DFT (r2SCAN) run on am-Ga2O3, Ga atom (neighbours O at 1.85, 1.91, 1.93 and 2.06 Å; H at 1.63 Å; nearest metal Ga at 2.92 Å; 1.63 Å from the defect) at an O vacancy holding two H (charge +2; as one H on metal and a hydroxyl; the missing O was bonded to 3 Ga; nearest metals Ga at 1.8 Å, Ga at 1.9 Å, Ga at 2.2 Å, Ga at 2.8 Å and Ga at 2.9 Å) (remark: such values missed their lab check; a learned potential made the glass) finished: ⁷¹Ga C_Q = -11.5 MHz, quadrupolar asymmetry parameter η_Q = 0.47
HSE06 on r2SCAN geometries run on In-Ga-Zn oxide (amorphous, 1:1:4 metal atomic ratio), Ga atom (bonded to 4 O; 3.66 Å from the defect) at an O vacancy holding one H (charge +1; as H on metal; the missing O was bonded to 4 Zn; nearest metals Zn at 2.1 Å, Zn at 2.3 Å, Zn at 2.4 Å, Zn at 2.6 Å and Zn at 3.3 Å) (remark: such values missed their lab check; a learned potential made the glass; includes a lasting rearrangement of the glass) finished: ⁷¹Ga C_Q = 25.4 MHz
DFT (r2SCAN) run on melt-quenched amorphous InGaZnO4 (quench rate 3 K/ps), Ga atom (neighbours O at 1.88, 1.90, 1.92, 2.06 and 2.19 Å; nearest metal In at 2.95 Å; 3.43 Å from the defect) at an O vacancy (charge +2; the missing O was bonded to 2 In and 2 Ga; nearest metals Ga at 2.0 Å, Ga at 2.3 Å, In at 2.5 Å, In at 2.5 Å and Ga at 3.0 Å) (remark: such values missed their lab check; a learned potential made the glass; the sign means little, as η is near 1) finished: ⁷¹Ga C_Q = 26.5 MHz, quadrupolar asymmetry parameter η_Q = 0.91
LAK on r2SCAN geometries run on amorphous gallium zinc oxide with an atomic Ga:Zn ratio of 2:1, Ga atom (bonded to 5 O; to 4 O without the defect; 3.70 Å from the defect) at an O vacancy holding one H (charge +1; as H on metal; the missing O was bonded to 3 Ga; nearest metals Ga at 1.8 Å, Ga at 2.0 Å, Ga at 2.3 Å, Ga at 3.3 Å and Zn at 3.4 Å) (remark: such values missed their lab check; a learned potential made the glass) finished: ⁷¹Ga C_Q = -16.1 MHz
HSE06 on r2SCAN geometries run on In-Ga-Zn oxide (amorphous, 2:1:1 metal atomic ratio), Ga atom (bonded to 5 O at 1.85 to 2.28 Å), pristine structure from quench run 4 (remark: such values missed their lab check; a learned potential made the glass) finished: ⁷¹Ga C_Q = 24.5 MHz
HSE06 on r2SCAN geometries run on amorphous In-Ga-Zn oxide (In:Ga:Zn = 1:3:2), Ga atom (bonded to 4 O at 1.79 to 1.89 Å), defect-free, quenched sample 7 (remark: such values missed their lab check; a learned potential made the glass) finished: ⁷¹Ga C_Q = -25.9 MHz
LAK on r2SCAN geometries run on In-Ga-Zn oxide (amorphous, 4:2:3 metal atomic ratio), Ga atom (bonded to 4 O; 3.48 Å from the defect) at interstitial H (charge +1; as a hydroxyl; nearest metals In at 2.7 Å, Ga at 2.7 Å, In at 2.8 Å, In at 2.8 Å and Ga at 3.2 Å) (remark: such values missed their lab check; a learned potential made the glass) finished: ⁷¹Ga C_Q = 14.6 MHz
LAK on r2SCAN geometries run on amorphous indium gallium oxide with an atomic In:Ga ratio of 1:5, Ga atom (bonded to 4 O; to 5 O without the defect; 2.20 Å from the defect) at an O vacancy (charge +2; the missing O was bonded to 1 In and 3 Ga; nearest metals In at 2.0 Å, Ga at 2.2 Å, Ga at 2.4 Å, Ga at 2.8 Å and Ga at 3.3 Å) (remark: such values missed their lab check; a learned potential made the glass; includes a lasting rearrangement of the glass) finished: ⁷¹Ga C_Q = 17.9 MHz